compound & space group & case & theory & remark & result \\
\hline
NaAs & P212121 & - & DFT (r2SCAN) & signs depend on the cell's orientation & e$_{14}$ component of the piezoelectric stress tensor 0.01 C/m²; e$_{25}$ component of the piezoelectric stress tensor 0.21 C/m²; e$_{36}$ component of the piezoelectric stress tensor -0.24 C/m² \\
rhombohedral SnNiF$_{6}$ & R-3 & - & PBEsol+U & - & high-frequency dielectric constant ε$_{∞}$ 2.41; ionic dielectric constant ε$_{ion}$ 2.80; RI 1.55; optical birefringence 0.014; sub-gap reflectivity R 0.047; electronic polarizability 8.12 Å³ per formula unit \\
orthorhombic Ag$_{2}$Ca & Imma & - & DFT (r2SCAN) & - & Drude plasma frequency in the a direction 5.9 eV; plasma frequency along the b axis 4.8 eV; ħω_p,c 5.1 eV \\
tetragonal Ni$_{3}$La$_{4}$O$_{8}$ & I4/mmm & - & r²SCAN+U & - & average on-site IFC (La) 180 N/m; average on-site IFC (Ni) 174 N/m; average on-site IFC (O) 132 N/m \\
cubic Ni$_{20}$Mg$_{3}$P$_{6}$ & Fm-3m & - & DFT (r2SCAN) & may be too low, without LO-TO splitting & upper limit of the phonon spectrum 460 1/cm \\
rhombohedral Bi$_{2}$Se$_{2}$S & R3m & temp. 300 K & r²SCAN+rVV10 & - & median phonon group velocity (heat-carrying modes, minimum-κ direction) 1.1 km/s; median lifetime of phonons carrying heat along the worst-conducting direction 95 ps \\
monoclinic Ta$_{2}$La$_{2}$O$_{7}$F$_{2}$ & C2/m & electrons & HSE06 + SOC & - & S (900 K, doping 1e+18 cm⁻³) -764 uV/K; S (900 K, doping 1e+19 cm⁻³) -566 uV/K; S (900 K, doping 1e+20 cm⁻³) -367 uV/K; S (900 K, doping 1e+21 cm⁻³) -163 uV/K \\
Ca3Sc2(SeO3)6 & R-3c & - & DFT (r2SCAN) & - & mean phonon frequency ⟨ω⟩ for Ca atoms 185 1/cm; mean phonon frequency ⟨ω⟩ for Sc atoms 282 1/cm; mean phonon frequency ⟨ω⟩ for Se atoms 254 1/cm; mean phonon frequency ⟨ω⟩ for O atoms 427 1/cm \\
Sr3YbRhO6 & R-3c & - & DFT (r2SCAN) & - & V/N 14.1 Å³ per atom \\
beta-CdP2 & P43212 & - & DFT (r2SCAN) & - & C11 90.3 GPa; C12 45.7 GPa; C13 46.1 GPa; C33 106 GPa; C44 30.9 GPa; C66 41.3 GPa \\
cubic HfB$_{12}$ & Fm-3m & - & DFT (r2SCAN) & - & plasma frequency 6.7 eV; Fermi velocity v$_{F}$ (rms) 1.21 ×10⁶ m/s; logarithmic average phonon frequency ω$_{log}$ 11 meV; λ-weighted rms phonon frequency √⟨ω²⟩ 36 meV; electron-phonon coupling constant λ times mean square phonon energy 1300 meV²; phonon energy at 50% of the integrated e-ph coupling strength λ 7.0 meV \\
orthorhombic Ti$_{2}$MgO$_{5}$ & Cmc2$_{1}$ & - & DFT (r2SCAN) & - & minimum titanium–oxygen bond distance d$_{min}$ 1.86 angstrom; minimum magnesium–oxygen bond distance d$_{min}$ 1.96 angstrom \\
tetragonal Sc$_{2}$O$_{2}$Te & I4/mmm & - & DFT (r2SCAN) & - & ω$_{LO}$,max 602 1/cm \\
KNd2NbO6 & C2/m & at 600 K & DFT (r2SCAN) & - & κ$_{ph}$ ∥ a 2.3 W/m-K; κ$_{lat}$ (b axis) 2.8 W/m-K; κ$_{L}$ along c 2.0 W/m-K \\
orthorhombic Sn$_{2}$Sr$_{5}$As$_{6}$ & Pbam & - & r²SCAN+rVV10 & - & convex hull distance ΔE$_{hull}$ 0.0 meV/atom; E$_{coh}$ per atom 3.79 eV atom⁻¹; ρ 5.00 g cm⁻³; heat of formation with spin-orbit effects included -1.099 eV atom⁻¹ \\
hexagonal CdSe & P6$_{3}$mc & temp. 300 K & r²SCAN+rVV10 & - & lattice thermal conductivity κ$_{L}$ of an individual 100 nm crystallite along the a axis 2.8 W/m-K; phonon thermal conductivity in the b direction inside one 100 nm grain 2.8 W/m-K; lattice thermal conductivity κ$_{L}$ of an individual 100 nm crystallite along the c axis 2.6 W/m-K \\